HSE06 run on O-site N near the a-SiO2/a-InGaZnO4 interface, 2.5 Å into the amorphous InGaZnO4 from interface 1, at a site bonded to 1 Ga + 1 In + 1 Zn (remark: one site in one model; a metastable level; the glass itself may hold the carrier; includes a wider rearrangement of the stack; not converged with the cell's size; this method missed its lab check; includes rebonding) finished: vertical level above valence band of amorphous InGaZnO4 (charge +1 to +2) = 0.61 eV, relaxation energy after the vertical transition (charge +1 to +2) = 1.83 eV, mass-weighted displacement ΔQ between the charge states (+2/+1) = 5.7 amu^½ Å